transition-state theory on optB88-vdW//r2SCAN+rVV10 predicts that the reaction O-H* + SiH3(nBu) → O-SiH2(nBu)* + H2 (SiH3(nBu) = butylsilane) on OH-terminated amorphous HfO₂ (6.7 OH nm⁻²) (1.19 nm² surface unit cell, gas-phase pressure of 10 Pa) (remark: r2SCAN+rVV10 missed its lab check on sticking probabilities; a lower path may exist; one patch of a glass that a learned potential made) has an Arrhenius Ea of the reaction from the adsorbed state at 250 °C of 1.27 eV, a log10 of the rate constant from the adsorbed state in s⁻¹ at 250 °C of -1.4, a log10 of the rate constant of the reverse reaction in s⁻¹ at 250 °C of -8.0 and a lg of the reactive collision probability at the surface at 250 °C of -10.4.
optB88-vdW//r2SCAN+rVV10 predicts that the reaction Ru(CO)3(tmm·H)* + H2 → RuH(CO)3* + tmm·H2 on TiN(111), with a full layer of O in the places of the next N, and H on one O in three, carrying the product of O-H* + Ru(tmm)(CO)3 → O-Ru(CO)3(tmm·H)* (0.93 nm² cell) (remark: not checked against measurements; other bonds change too; the precursor's own reaction is doubtful; the reference surface relaxed to a lower form) has an energy change of reaction from isolated reactants to adsorbed products of -0.50 eV and a desorption energy of the gaseous by-product of 1.58 eV.
r2SCAN+rVV10 predicts that the reaction Hf(MeCp)2Me2 → C14H19Hf* + H* (by C-H scission; Hf(MeCp)2Me2 = dimethylbis(methylcyclopentadienyl)hafnium) at a full inhibitor layer of bis(dimethylamino)dimethylsilane (bound by SiMe2(NMe2)2 → SiC4H12N* + C2H6N*; 1.3 per nm²) on W(110) (clean surface) (simulation cell cross-section 1.48 nm²) (remark: not checked against measurements; the inhibitors move aside, over an unknown barrier) has a TS energy relative to separated reactants of 0.90 eV, a barrier height measured from the adsorbed state of 1.59 eV, an increase in TS energy caused by the inhibitor, relative to the uninhibited surface, each at its best site of 3.49 eV and an energy change of reaction from isolated reactants to adsorbed products of -0.03 eV.